- Ce$_{3}$LaN$_{6}$Pr$_{2}$ (C2/m, monoclinic): r2SCAN net moment without the 4f moments of Pr 0.00 μB per formula unit